crystal; space group; functional; result
La2YCu3O6; #12; GGA-PBEsol; "speed of sound (shear waves, polycrystal) 2.322 km/s; θD from elastic constants 305.0 K"
Ti4Ir3PtGe4; #215; GGA-PBEsol; "longitudinal sound velocity vl (polycrystalline) 4.806 km/s; speed of sound (shear waves, polycrystal) 2.109 km/s; θD from elastic constants 275.1 K"
Pd7Pb; #139; MS-B86bl; volume per atom 15.7 Å3/atom
LaIrGe3; #107; GGA-PBEsol; lowest ω_opt(Γ) (< 0 if imaginary) 93.34 cm-1